crystal & system & method & remark & average length of the bonds undergoing the stretching vibration [Å] \\
\hline
a-SiO$_2$ (4.1 OH/nm²) & band of the antisymmetric Si-O stretch of O bonded to two Si (one mode per cell) at the reacting site after the step O-H* + SiH3(NiPr2) → O-SiH3* + HNiPr2, 1.5 nm² supercell & PBEsol & one small patch, and a learned potential made the glass; the product may have lower forms & 1.629 \\